{"compound": "ordered Ge0.5Si0.5O2 (001)", "space_group": "#4", "system": "film thickness 14.1 Å", "method": "DFT-PBEsol", "surface energy [J m-2]": 1.58}
{"compound": "Ni2FeTi2Zr (010)", "space_group": "#11", "system": "film thickness 6.2 Å", "method": "DFT-PBEsol", "remark": "doubtful", "surface energy [J m-2]": 2.21}
{"compound": "Ga3As2Sb (11-20)", "space_group": "#156", "system": "film thickness 8.3 Å", "method": "SevenNet-0 (machine-learned potential)", "surface energy [J m-2]": 0.43}
{"compound": "FeB-type HfSi", "space_group": "Pnma", "system": "(001) surface, 5.2 Å film", "method": "DFT-PBE", "surface energy [J m-2]": 2.28}
{"compound": "Co2AgNaO4 (010)", "space_group": "#12", "system": "film thickness 7.2 Å", "method": "DFT (r2SCAN)", "remark": "doubtful: it includes the strain energy of another functional's geometry", "surface energy [J m-2]": 1.74}
{"compound": "Cu", "space_group": "Fm-3m", "system": "(110) surface, 5.0 Å film", "expt.": "Cu (Fm-3m): mean surface energy 1.78 J/m²", "method": "LDA (VWN)", "remark": "doubtful: it includes the strain energy of another functional's geometry", "surface energy [J m-2]": 2.12}
{"compound": "LiCoO2 (LCO)", "space_group": "#186", "system": "(11-20) surface, film thickness 7.1 Å", "method": "revTPSS", "remark": "doubtful: it includes the strain energy of another functional's geometry", "surface energy [J m-2]": 2.33}
{"compound": "In3AlN4", "space_group": "P3m1", "system": "(11-20) surface, 3.4 Å film", "method": "PET-MAD-S 1.6 (machine-learned potential)", "surface energy [J m-2]": 1.23}
{"compound": "BN (boron nitride)", "space_group": "#216", "system": "(110) surface, film thickness 14.0 Å", "method": "DFT-PBEsol", "surface energy [J m-2]": 3.20}
{"compound": "Al5Ga (100)", "space_group": "#12", "system": "film thickness 18.1 Å", "method": "DFT-PBE", "remark": "doubtful: it includes the strain energy of another functional's geometry", "surface energy [J m-2]": 0.98}
{"compound": "rutile titania (001)", "system": "film thickness 4.4 Å", "expt.": "TiO2 (rutile, P42/mnm): mean surface energy 2.2 J/m² (calorimetry)", "method": "DFT-PBEsol", "surface energy [J m-2]": 2.09}
{"compound": "ordered CdS0.5Se0.5 (100)", "space_group": "#129", "system": "film thickness 4.0 Å", "method": "DFT (LDA)", "remark": "doubtful: it includes the strain energy of another functional's geometry", "surface energy [J m-2]": 0.54}
{"compound": "PbTe", "space_group": "Fm-3m", "system": "(110) surface, 13.5 Å film", "method": "DFT (LDA)", "surface energy [J m-2]": 0.43}
{"compound": "CrB-type zirconium monosilicide (010)", "system": "film thickness 5.0 Å", "method": "MACE-MPA-0 (machine-learned potential)", "surface energy [J m-2]": 1.83}
{"compound": "Au4Cr (110)", "space_group": "#87", "system": "film thickness 4.6 Å", "method": "DFT-PBE", "surface energy [J m-2]": 0.94}
{"compound": "ordered In0.8Ga0.2Sb (100)", "space_group": "#44", "system": "film thickness 6.8 Å", "method": "PET-MAD-S 1.6 (machine-learned potential)", "surface energy [J m-2]": 0.50}
{"compound": "InAl3N4", "space_group": "P3m1", "system": "(11-20) surface, 6.4 Å film", "method": "PET-OMAD-S (machine-learned potential)", "surface energy [J m-2]": 1.79}
{"compound": "InAu (110)", "space_group": "#123", "system": "film thickness 8.0 Å", "method": "PET-OMAD-S (machine-learned potential)", "surface energy [J m-2]": 0.47}
{"compound": "HfOS (hafnium oxysulfide)", "space_group": "#198", "system": "(001) surface, film thickness 8.4 Å", "method": "DFT-PBEsol", "surface energy [J m-2]": 1.59}
{"compound": "CdNa (010)", "space_group": "#59", "system": "film thickness 13.1 Å", "method": "PET-OMAD-S (machine-learned potential)", "surface energy [J m-2]": 0.31}
{"compound": "CuCrS2 (copper chromium disulfide)", "space_group": "#160", "system": "(11-20) surface, film thickness 5.2 Å", "method": "DFT-PBEsol", "surface energy [J m-2]": 0.78}
{"compound": "PbGe5", "space_group": "C2/m", "system": "(001) surface, 9.8 Å film", "method": "PBE+D3", "surface energy [J m-2]": 0.94}
{"compound": "ZrGa2-type Al2Ti (010)", "system": "film thickness 6.0 Å", "method": "WC", "remark": "doubtful: it includes the strain energy of another functional's geometry", "surface energy [J m-2]": 1.72}
{"compound": "VTiZrN3 (11-20)", "space_group": "#156", "system": "film thickness 6.1 Å", "method": "DFT (r2SCAN)", "surface energy [J m-2]": 2.50}
{"compound": "Ni4LuP2 (001)", "space_group": "#136", "system": "film thickness 3.5 Å", "method": "DFT (r2SCAN)", "remark": "doubtful: it includes the strain energy of another functional's geometry", "surface energy [J m-2]": 1.96}
{"compound": "chalcopyrite silver aluminium selenide (110)", "system": "film thickness 8.4 Å", "method": "DFT (LDA)", "surface energy [J m-2]": 0.49}
{"compound": "monoclinic aluminium niobate (100)", "system": "film thickness 5.8 Å", "method": "DFT-PBE", "surface energy [J m-2]": 0.54}
{"compound": "InGa2As3", "space_group": "Imm2", "system": "(010) surface, 12.5 Å film", "method": "SevenNet-l3i5 (machine-learned potential)", "surface energy [J m-2]": 0.51}
{"compound": "alpha-quartz SiO2", "space_group": "P3121", "system": "(0001) surface, 9.1 Å film", "expt.": "SiO2 (quartz, P3121): mean surface energy 0.78 J/m² (powder)", "method": "DFT-PBE", "remark": "doubtful: it includes the strain energy of another functional's geometry", "surface energy [J m-2]": 2.19}
{"compound": "RhO2", "space_group": "P42/mnm", "system": "(001) surface, 7.7 Å film", "method": "SevenNet-l3i5 (machine-learned potential)", "surface energy [J m-2]": 1.61}
{"compound": "AlCo2Si2 (0001)", "space_group": "#164", "system": "film thickness 18.5 Å", "method": "MACE-MPA-0 (machine-learned potential)", "surface energy [J m-2]": 1.65}
{"compound": "cementite-type Pd3P (010)", "system": "film thickness 11.1 Å", "method": "DFT-PBE", "remark": "doubtful: it includes the strain energy of another functional's geometry", "surface energy [J m-2]": 1.14}